With PBEsol, we obtain for orthorhombic Zr3CP (space group Cmcm) a lowest optical phonon at the zone centre (negative if imaginary) of 123.4 cm⁻¹. With r²SCAN+D3(BJ), we obtain for triclinic C4H12F4O2Se2Sn2 (space group P-1) (under 8 GPa pressure) a lowest optical phonon at the zone centre (negative if imaginary) of 76.74 cm⁻¹. Calculations on rhombohedral Cu6Ni (space group R-3) with GFN1-xTB (tight binding) yield a lowest optical phonon at the zone centre (negative if imaginary) of 87.15 cm⁻¹. With SevenNet-l3i5 (machine-learned potential), we obtain for tetragonal NiPt2Co2Fe5 (space group P4mm) a lowest optical phonon at the zone centre (negative if imaginary) of 36.45 cm⁻¹. With SevenNet-0 (machine-learned potential), we obtain for ErCuO3 (space group R-3c) (remark: not the ground state) a lowest optical phonon at the zone centre (negative if imaginary) of -122.8 cm⁻¹. Calculations on tetragonal TaK3Se4 (space group I-42m) with PBEsol yield a lowest optical phonon at the zone centre (negative if imaginary) of 15.94 cm⁻¹. Calculations on orthorhombic ZnPdRuBa2 (space group Imm2) with MACE-MPA-0 (machine-learned potential) yield a lowest optical phonon at the zone centre (negative if imaginary) of 49.23 cm⁻¹. With PBEsol, we obtain for trigonal BiInRbH (space group P3m1) a lowest optical phonon at the zone centre (negative if imaginary) of 62.00 cm⁻¹. Calculations on hexagonal Fe3UB2 (space group P6/mmm) (+3% biaxial strain parallel to (0001)) with PBEsol yield a lowest optical phonon at the zone centre (negative if imaginary) of 81.80 cm⁻¹. With MACE-MPA-0 (machine-learned potential), we obtain for rhombohedral ScSmP2 (space group R-3m) a lowest optical phonon at the zone centre (negative if imaginary) of 145.2 cm⁻¹. Calculations on tetragonal Zr3Se2 (space group I4/mmm) with HSE06+D3(BJ) yield a lowest optical phonon at the zone centre (negative if imaginary) of 94.99 cm⁻¹. With PET-OMat-S (machine-learned potential), we obtain for tetragonal Pd2Ti5 (space group I4/mmm) a lowest optical phonon at the zone centre (negative if imaginary) of 54.81 cm⁻¹.